| Compound | Symmetry | System | Method | Remark | Isotropic hyperfine parameter a for ²⁷Al [MHz] | ²⁷Al dipolar hyperfine coupling b (A_∥ = a_iso + 2b) [MHz] |
|---|---|---|---|---|---|---|
| theta-Al2O3 | C2/m | oxygen divacancy, charge -1, spin 1/2, on the O site with 3 Al at a mean 1.83 Å and the O site with 3 Al at a mean 1.79 Å, about C1 symmetry, nucleus: Al with 4 O at 1.89 to 2.07 Å, with the most spin | DD-PBE0 on HSE06 geometries | the isotropic part lacks core polarization | 780 | 19.0 |
| wurtzite AlN | - | complex formed by substitutional S on the N site and substitutional S on the N site, charge -1, spin 1/2, about Cs symmetry, nucleus: Al with 4 N at 1.86 to 1.89 Å, 4.96 Å from the atom with the most spin, mean of 2 alike | r²SCAN on HSE06 geometries | the isotropic part lacks core polarization | 34.4 | 1.50 |